First-principles data

[WC] rutile HfO2 (P42/mnm) (remark: doubtful: it includes the strain energy of another functional's geometry): ΔE vs. fluorite phase = -10.70 meV per atom